{"compound": "monoclinic hafnia", "system": "Sr at the Hf position neighboring Ca at the Hf position", "method": "HSE06", "pair binding energy ((Ca_Hf-Sr_Hf)[4−] from Ca_Hf[2−] + Sr_Hf[2−], positive = bound) [eV]": -0.78}
{"compound": "monoclinic zirconium dioxide", "system": "F interstitial neighboring Si at the Zr position", "method": "HSE06", "remark": "some electrons of Si_Zr–F_i(-3) may be the host's own; Si_Zr–F_i can rearrange into a lower defect; some electrons of Si_Zr(-2) may be the host's own; F_i can rearrange into a lower defect", "pair binding energy (n-type limit, EF = Ec, positive = bound) [eV]": 0.10}